{"formula": "monoclinic cobalt monogermanide", "case": "(100) surface orientation, [010] transport direction, no grain boundaries, purely diffuse surface scattering", "xc": "r2SCAN + a Boltzmann size-effect model", "remark": "not checked against measurements; its bulk resistivity comes from a calculation that missed its lab check", "film resistivity ρ at t = 5 nm, T = 295 K [uOhm cm]": 8.56, "film resistivity ρ at t = 10 nm, T = 295 K [uOhm cm]": 7.37, "film resistivity ρ at t = 20 nm, T = 295 K [uOhm cm]": 6.75}
{"formula": "LaCu₂Si₂", "sg": "I4/mmm", "case": "orientation-averaged, single crystal, diffuse surface scattering (p = 0)", "xc": "PBEsol + a Boltzmann size-effect model", "remark": "not checked against measurements; its bulk resistivity comes from a calculation that missed its lab check", "film resistivity ρ at t = 5 nm, T = 295 K [uOhm cm]": 26.0, "film resistivity ρ at t = 10 nm, T = 295 K [uOhm cm]": 19.3, "film resistivity ρ at t = 20 nm, T = 295 K [uOhm cm]": 15.5, "film resistivity ρ at t = 50 nm, T = 295 K [uOhm cm]": 13.3}